Computed values

| Compound | Space group | Case | Functional | Remark | γ$_{surf}$ [J m⁻²] |
|---|---|---|---|---|---|
| TaAu$_5$(110) surface | #12 | 5.6 Å film | r²SCAN+D3(BJ)-ATM | doubtful: it includes the strain energy of another functional's geometry | 1.39 |
| AgCuSn | F-43m | (110) surface, 10.7 Å film | HSE12s | doubtful: it includes the strain energy of another functional's geometry | 0.80 |
| ZrRhAu(100) surface | #107 | 8.5 Å film | HISS | doubtful: it includes the strain energy of another functional's geometry | 2.12 |
| YAu2 | I4/mmm | (001) surface, 17.9 Å film | r2SCAN | - | 1.31 |
| Nb$_2$Co$_2$In(101) surface | #127 | 7.0 Å film | BLYP | doubtful: it includes the strain energy of another functional's geometry | 1.49 |
| NaGeP | P63mc | (11-20) surface, 10.9 Å film | LDA | doubtful: it includes the strain energy of another functional's geometry | 0.85 |
| ordered Ba$_{0.8}$Ca$_{0.2}$F$_2$(100) surface | #87 | 9.5 Å film | PBEsol | - | 0.89 |
| Sn$_6$S$_2$SeTe$_3$(010) surface | #12 | 6.4 Å film | LDA | doubtful: it includes the strain energy of another functional's geometry | 0.61 |